Computed values

| compound | symmetry | system | theory | remark | result |
|---|---|---|---|---|---|
| abstraction reaction Ti(CH3)Cl3 + O → Ti(CH2)Cl3 + OH in the gas phase | - | - | transition-state theory with Eckart tunneling on r2SCAN-D4//ωB97X-D3(BJ) | not checked against measurements; a lower saddle may exist | log₁₀ of the rate coefficient in cm³ molecule⁻¹ s⁻¹ at 100 °C in the high-pressure limit -9.7; log₁₀ of the rate coefficient in cm³ molecule⁻¹ s⁻¹ at 200 °C in the high-pressure limit -10.0; log₁₀ of the rate coefficient in cm³ molecule⁻¹ s⁻¹ at 300 °C in the high-pressure limit -10.2; log₁₀ of the rate coefficient in cm³ molecule⁻¹ s⁻¹ at 400 °C in the high-pressure limit -10.4 |
| symmetrically dimerized bare diamond(100)(2×1) surface | - | C atom (bonded to 3 H and C; C-C 1.49 Å) of intact adsorbed acetylacetone (enol), coverage 0.99 per nm² | r2SCAN on r2SCAN+rVV10 geometries | at best metastable, as a reacted form is lower | Bader charge on C in the ground state -0.04 e; Q_Bader of C (final state, incl. core-hole charge) -1.14 e; ΔN_Bader of the adsorbate (core-hole state minus ground state, overestimates charge transfer) 0.33 |
| adsorbed PF3 on Si-terminated Mo5Si3(110) | - | - | rev-vdW-DF2 | this method missed its lab check on binding energies | G_ads (harmonic), 10 Pa, 200 °C 0.05 eV; G_ads (harmonic), 10 Pa, 300 °C 0.29 eV; G_ads (harmonic), 10 Pa, 400 °C 0.54 eV |
| monoclinic ZrO2 | P21/c | Mo on Zr's site, charge -1, spin 3/2, about C1 symmetry, nucleus: O with 2 Zr at 2.04 to 2.12 Å and 1 Mo at 2.12 Å, 2.12 Å from the atom with the most spin | HSE06 | - | principal component of A(¹⁷O) with the smallest absolute value 0.33 MHz; ¹⁷O principal hyperfine coupling constant (middle by magnitude) 2.01 MHz; principal component of A(¹⁷O) with the largest absolute value 4.86 MHz; A_iso^core(¹⁷O) 0.77 MHz |
| surface decomposition of CH3CH(CH3)NCHCHNC(CH2)CH3* to CH3C(CH2)NCHCHNC(CH3)CH3* + H* on the Al termination of NiAl(100) | - | - | RPBE//rev-vdW-DF2 | not checked against measurements | ΔE of reaction with adsorbates at infinite separation -0.05 eV |
| ZB indium monophosphide | - | defect pair of beryllium incorporated on the indium sublattice and phosphorus on the indium site (Be_In–P_In), charge -1, Cs symmetry, local vibrational mode: the 2nd highest of 13 found about its light atoms | PBEsol at r2SCAN's lattice | further local modes may be missing; the cell may be too small | harmonic frequency calculated in the 64-atom host supercell with one k-point 473 1/cm |
| In2O3 in the amorphous phase | - | O atom (bonded to 3 In; 2.72 Å from the defect) at an O vacancy holding two H (charge 0; as two H on metals; the missing O was bonded to 4 In; nearest metals In at 2.0 Å, In at 2.2 Å, In at 2.3 Å, In at 2.4 Å and In at 3.3 Å) | LAK on r2SCAN geometries | such values missed their lab check; a learned potential made the glass | electric quadrupole coupling constant C_Q of the O-17 nucleus 4.91 MHz |
| a-GaZnO (Ga:Zn = 5:1) | - | O atom (bonded to 1 Ga and 2 Zn; 2.90 Å from the defect) at an O vacancy holding two H (charge 0; as two H on metals; the missing O was bonded to 2 Ga and 1 Zn; nearest metals Ga at 1.7 Å, Ga at 1.9 Å, Zn at 2.0 Å, Ga at 3.0 Å and Ga at 3.2 Å) | r2SCAN | not checked against measurements; a learned potential made the glass; with the core hole its sign may differ | initial-state O 1s binding energy relative to the average for oxygen in the defect-free film -0.70 eV; initial-state ΔBE(O 1s) vs. the same atom without the defect -0.09 eV |